Calculated properties

| Formula | Symmetry | System | Method | Result |
|---|---|---|---|---|
| Al<sub>2</sub>SSe<sub>3</sub>Tl<sub>2</sub> | P3m1, #156 | uniaxial [1-100] strain of -0.8% | PBE+D3(BJ) | energy relative to the unstrained cell 0.379 meV/atom; uniaxial stress, positive in tension -0.529 GPa |
| ordered Sn<sub>0.5</sub>Si<sub>0.5</sub>O<sub>2</sub> | Cmmm, #65 | (100)-plane biaxial strain: -1.6% | DFT-PBE | energy relative to the unstrained cell 8.429 meV/atom; mean in-plane stress, positive in tension -8.332 GPa |
| Sn2Si2CGe3 | R3m | -3% biaxial strain in the (0001) plane | GFN1-xTB (tight binding) | energy relative to the unstrained cell 18.20 meV/atom; mean in-plane stress, positive in tension -4.343 GPa |
| gamma-CuTi | P4/nmm, #129 | (100)-plane biaxial strain: -0.5% | PET-OMat-S (machine-learned potential) | energy relative to the unstrained cell 0.240 meV/atom; mean in-plane stress, positive in tension -0.609 GPa |
| Cu<sub>7</sub>InO<sub>4</sub> | C2/m, #12 | (001)-plane biaxial strain: +1.5% | DFT-r2SCAN | energy relative to the unstrained cell 0.753 meV/atom; mean in-plane stress, positive in tension 0.758 GPa |
| Cr<sub>3</sub>Mo<sub>2</sub>N<sub>6</sub>W | Cm, #8 | uniaxial [010] strain of -3% | SevenNet-l3i5 (machine-learned potential) | energy relative to the unstrained cell 9.396 meV/atom; uniaxial stress, positive in tension -11.48 GPa |
| AlGa<sub>2</sub>InO<sub>6</sub> | Cm, #8 | +1.6% biaxial strain in (001), no Poisson relaxation | DFT-PBEsol | energy relative to the unstrained cell 5.908 meV/atom; mean in-plane stress, positive in tension 5.530 GPa |
| MnO<sub>8</sub>SnTa<sub>2</sub> | C2/m, #12 | (100)-plane biaxial strain: +1.6% | PET-OMat-S (machine-learned potential) | energy relative to the unstrained cell 2.939 meV/atom; mean in-plane stress, positive in tension 1.883 GPa |